Computed values

r2SCAN gives Y4PdAg3 (space group P4/mmm) a volume of 23.2 Å³ per atom.

r²SCAN+rVV10 gives the rubidium tantalum chloride RbTaCl6 (space group No. 15) a volume of 26.7 Å³ per atom.

r2SCAN predicts that TiFePd14 intermetallic (space group No. 123) has an electrons per atom (filled shells, Ti 3d) of 2.6, a band centre from the Fermi level (filled shells, Ti 3d) of -2.71 eV, an electrons per atom (filled shells, Fe 3d) of 6.3, a band centre from the Fermi level (filled shells, Fe 3d) of -4.06 eV, an electrons per atom (filled shells, Pd 4d) of 9.3 and a band centre from the Fermi level (filled shells, Pd 4d) of -2.72 eV.

r2SCAN gives MnAuZn2 intermetallic (space group No. 225) a formation energy of -0.19 eV per atom.

HSE06 gives europium stannate pyrochlore a calculated least direct gap of 3.05 eV.

r2SCAN gives InCrO4Cl (space group No. 12) a field gradient Vzz (In) of -1.50 ×10²¹ V/m², a field gradient's asymmetry (In) of 0.83, a quadrupole coupling size (In) of 28.0 MHz, a highest NQR line (In) of 4.40 MHz, a field gradient Vzz (Cr) of 0.56 ×10²¹ V/m² and a field gradient's asymmetry (Cr) of 0.81.

r2SCAN gives LiCuPuS3 (space group P21/m) a magnetic moment of 0.67 μB per atom.

r2SCAN gives Ag5Au2Zn (space group Pbam) a mean Bader charge (Ag) of 0.08 e, a mean Bader charge (Au) of -0.45 e and a mean Bader charge (Zn) of 0.50 e.

r2SCAN gives the lead osmium oxide Pb2OsO5 (space group No. 71) a mean Bader basin volume (Pb) of 20.3 Å³, a mean Bader basin volume (Os) of 10.3 Å³ and a mean Bader basin volume (O) of 12.7 Å³.

r²SCAN+U predicts that the barium neptunium fluoride Ba2NpF8 (space group No. 12) has a site moments (Np) of 2.58 μB.

r2SCAN predicts that the lanthanum cerium boride LaCe3B24 (space group No. 123) has a nearest neighbours (B–B) of 1.65 Å, a nearest neighbours (Ce–B) of 3.03 Å and a nearest neighbours (La–B) of 3.04 Å.

r2SCAN predicts that Ba2Mg6ZnIn intermetallic (space group No. 166) has a states at the Fermi level per eV per atom of its element (Ba 5d) of 0.80, a states at the Fermi level per eV per atom of its element (Zn 3d) of 0.004, a states at the Fermi level per eV per atom of its element (In 5s) of 0.016 and a states at the Fermi level per eV per atom of its element (In 5p) of 0.37.

r²SCAN+rVV10 gives the potassium cerium manganese sulfide K3Ce3MnS8 (space group No. 166) an electrons per atom (filled shells, K 3p) of 6.0, a band centre from the Fermi level (filled shells, K 3p) of -13.80 eV, an electrons per atom (filled shells, Ce 5d) of 2.0, an electrons per atom (filled shells, Ce 4f) of 1.0, a band centre from the Fermi level (filled shells, Ce 4f) of -1.18 eV and an electrons per atom (filled shells, Mn 3d) of 5.3.

r²SCAN+rVV10 predicts that C5H8O3S (space group No. 2) has an electrons per atom (filled shells, S 3p) of 1.6 and a band centre from the valence band top (filled shells, S 3p) of -6.61 eV.

r2SCAN predicts that Ir3Zn2Ga intermetallic (space group No. 65) has a states at the Fermi level per eV per atom of its element (Ir 5d) of 0.41, a states at the Fermi level per eV per atom of its element (Zn 3d) of 0.023, a states at the Fermi level per eV per atom of its element (Ga 4s) of 0.019 and a states at the Fermi level per eV per atom of its element (Ga 4p) of 0.14.

r2SCAN predicts that Hf2V3Ir intermetallic (space group No. 166) has a shear modulus of 86.1 GPa, a Young's modulus of 226 GPa, a Poisson ratio of 0.31, a density of 12 g/cm³, a hydrostatic bulk modulus of 197 GPa and a universal anisotropy index of 0.18.

r2SCAN gives NdIrGe (space group Pnma) a colour CIELAB (L*) of 73, a colour CIELAB (a*) of 4, a colour CIELAB (b*) of -2 and a colour CIELAB (C*) of 5.

r2SCAN gives La3ScZn4 intermetallic (space group No. 123) a permittivity at 633 nm (ε1) of -6.6 and a permittivity at 633 nm (ε2) of 19.

r2SCAN predicts that SrCuP2 (space group Cmcm) has a resistivity times mean free path along worst axis of 211 ×10⁻¹⁶ Ω m².

r2SCAN gives Ti2PdPt3 intermetallic (space group No. 65) an interband ε2 (0.5 eV) of 50, an interband ε2 (0.75 eV) of 34, an interband ε2 (1 eV) of 36, an interband ε2 (1.25 eV) of 43, an interband ε2 (1.5 eV) of 36 and an interband ε2 (2 eV) of 28.

r²SCAN+rVV10 predicts that N3S3F3 (space group R-3) has a volume of 14.9 Å³ per atom.

HSE06 gives the magnesium vanadium oxide MgV3O6 (space group No. 1) a calculated band gap of 1.72 eV.

r2SCAN gives the strontium rhodium silicide SrRhSi3 (space group No. 107) an absorption of a small sphere in water (400 to 700 nm) of 19 μm²/μm³ and an absorption of a small sphere in water (700 to 1350 nm) of 4.7 μm²/μm³.

r2SCAN predicts that RbCu3Sc2S5 (space group Cmcm) has an electron mass (along a) of 0.55 m_e, an electron mass (along b) of 4.0 m_e and an electron mass (along c) of 35 m_e.

r2SCAN gives the magnesium cobalt boride MgCo2B6 (space group No. 71) a resistivity times mean free path along worst axis of 63.8 ×10⁻¹⁶ Ω m².

r2SCAN predicts that Ba2Sr3InGa5 intermetallic (space group No. 187) has a states at the Fermi level per eV per atom of its element (Ba 5d) of 0.60, a states at the Fermi level per eV per atom of its element (Sr 4d) of 0.51, a states at the Fermi level per eV per atom of its element (In 5s) of 0.010, a states at the Fermi level per eV per atom of its element (In 5p) of 2.13, a states at the Fermi level per eV per atom of its element (Ga 4s) of 0.034 and a states at the Fermi level per eV per atom of its element (Ga 4p) of 0.40.

r2SCAN gives the potassium bismuth neptunium oxide K4BiNp3O12 (space group No. 12) a nearest neighbours (Np–O) of 1.97 Å, a nearest neighbours (Bi–O) of 2.31 Å and a nearest neighbours (K–O) of 2.98 Å.

r²SCAN+rVV10 predicts that the platinum rhodium telluride Pt3RhTe8 (space group No. 12) has a mean Bader basin volume (Pt) of 21.0 Å³, a mean Bader basin volume (Rh) of 17.9 Å³ and a mean Bader basin volume (Te) of 27.1 Å³.

r²SCAN+rVV10 shifted to the HSE06 gap predicts that C7H10BrNO4S (space group No. 2) has a refractive index at 589 nm (at 45° from a) of 1.56, a refractive index at 589 nm (at 22° from b) of 1.79 and a refractive index at 589 nm (at 39° from c) of 1.87.

r2SCAN gives the lithium cobalt germanide LiCo6Ge6 (space group No. 191) a mean Bader basin volume (Li) of 3.4 Å³, a mean Bader basin volume (Co) of 11.5 Å³ and a mean Bader basin volume (Ge) of 15.2 Å³.

r2SCAN gives recoil-free γ-ray resonance absorption by tin-119 in MgCoSn intermetallic (space group No. 129) an isomer shift against CaSnO3 or SnO2 (Sn) of 1.76 mm/s, a quadrupole splitting (Sn) of -0.07 mm/s, a field gradient Vzz (Sn) of 0.83 ×10²¹ V/m² and a field gradient's asymmetry (Sn) of 0.18.

r²SCAN+rVV10 gives Rb3P2Br9 (space group P-3m1) an electron mass (in the ab plane) of 0.36 m_e and an electron mass (along c) of 0.34 m_e.